Computed values

Within transition-state theory on ωB97M-V//r²SCAN+rVV10, the reaction [C2H3O2]* + Ru(tmm)(CO)3 → [C2H3O2]Ru(tmm)(CO)2* + CO (Ru(tmm)(CO)3 = tricarbonyl(trimethylenemethane)ruthenium) at a full inhibitor layer of acetic acid (bound by AcOH + OH* → C2H3O2* + H2O; 3.4 per nm²) on amorphous SiO<sub>2</sub> with 4.1×10¹⁴ OH/cm² (cell footprint 1.45 nm², gas pressure set to 10 Pa) (remark: not checked against measurements; an unconfirmed saddle; one patch of a glass that a learned potential made; the slab has a lower form; with estimated vibrations) is found to have a log10 of the net rate per site in s⁻¹ at 150 °C, ignoring competing reactions of -14.8, a log10 of the net rate per site in s⁻¹ at 250 °C, ignoring competing reactions of -12.3 and a log10 of the net rate per site in s⁻¹ at 350 °C, ignoring competing reactions of -10.6.
Within LAK with a full core hole on r²SCAN geometries, an O atom (neighbours Zn at 2.00 Å (which has 4 O), Zn at 2.01 Å (4 O), In at 2.09 Å (5 O), In at 2.25 Å (6 O)) in a-InZnO (In:Zn = 1:1) (pristine, quenched model 4, 1 eV broadening, energies calibrated against the measured ZnO peak) (remark: such values missed their lab check; a learned potential made the glass) is found to have an oxygen K-edge XAS onset (0.25 Mb cross-section threshold) of 531.77 eV, a normalized first moment of the O K-edge XAS spectrum over 528–548 eV of 538.30 eV, an oxygen K-edge absorption peak energy (1st of 2 peaks) of 535.2 eV and an energy of the 2nd of 2 peaks in the O K-edge XANES of 538.1 eV.
Within LAK on r²SCAN geometries, an O atom (bonded to 1 Ga and 3 Zn; 3.63 Å from the defect) at an O vacancy holding one H (charge -1; as H on metal; the missing O was bonded to 2 In and 1 Ga; nearest metals Zn at 1.7 Å, In at 2.0 Å, In at 2.5 Å, Zn at 3.0 Å and Ga at 3.5 Å) in a-InGaZnO<sub>4</sub> cooled at a rate of 270 × 10¹² K/s (remark: such values missed their lab check; a learned potential made the glass; it may ionize in a larger cell; metals trap two of the electrons, and in HSE06 such forms are almost never as stable as charge +1) is found to have a ¹⁷O QCC (C_Q) of -2.78 MHz.
The reaction Si-N + H2 → Si-H + H-N of one molecule with one Si-N bond in Si-rich a-SiN:H with 13 at.% H (Si<sub>52</sub>N<sub>56</sub>H<sub>16</sub> model) (attack on Si with 2 N and 2 Si neighbours at one 1.79 Å bond chosen for a low-lying transition state, the departing N joined to 3 Si at 112° and 115° to the bond) was studied in PBE0-D3(BJ) on r²SCAN+rVV10 geometries (remark: not checked against measurements; the glass is a bond-switching model), where its relative energy ΔE of the reactant complex (free gas + empty glass = 0) equals 0.12 eV.
A surface Al atom (bonded to 6 Ru and 2 Al, and to F of the adsorbate; 0.1 Å above the adsorbate-free surface's top heavy atom; one of 2 alike) beside reacted XeF2 (split into Xe (on Ru), F (on Al) and F (on Al and Ru)) on bare (110) face of RuAl (at a coverage of 1.00/nm²) was studied in PBEsol ΔSCF on r²SCAN+rVV10 geometries (remark: its lab check passed, but had no case like this; its calibration, in a metal, may not carry over; other products may be lower), where its Al 2p3/2 XPS peak position on a Fermi-referenced binding-energy scale calibrated with one measured line equals 72.29 eV.
CH2CCH2 adsorbed on Co(0001) was studied in detailed balance with unit sticking on optB88-vdW//rev-vdW-DF2 (remark: the same calculation in rev-vdW-DF2 missed its lab check on binding energies; the program warned about an electronic state), where its log10 k<sub>des</sub> (s⁻¹) at 200 °C equals -0.2, its log10 k<sub>des</sub> (s⁻¹) at 300 °C equals 2.8 and its log10 k<sub>des</sub> (s⁻¹) at 400 °C equals 4.9.
ZrIrSi (space group Pnma) (r2SCAN structure, axes b < a < c) was studied in r²SCAN with spin–orbit coupling, where its ballistic-limit conductance per cross-sectional area, current crossing the (001) plane equals 0.395 ×10¹⁵ S/m², its ballistic-limit conductance per cross-sectional area, current crossing the (100) plane equals 0.309 ×10¹⁵ S/m², its ballistic-limit conductance per cross-sectional area, current crossing the (010) plane equals 0.401 ×10¹⁵ S/m², its ballistic-limit conductance per cross-sectional area, current crossing the (110) plane equals 0.365 ×10¹⁵ S/m², its ballistic-limit conductance per cross-sectional area, current crossing the (101) plane equals 0.378 ×10¹⁵ S/m² and its ballistic-limit conductance per cross-sectional area, current crossing the (011) plane equals 0.414 ×10¹⁵ S/m².
the gas-phase dissociation n-C3F7⁻ → C2F4⁻ + CF3 (parent molecule: heptafluoropropyl radical) was studied in ωB97M-V//ωB97X-D3(BJ) (remark: not checked against measurements), where its dissociation energy (T = 0 K) equals 3.86 eV.